compound  symmetry  method  calculated lowest direct bandgap [eV]
tetragonal LiAg2TaSe4  I-4, no. 82  GW (G0W0 from r²SCAN)  2.685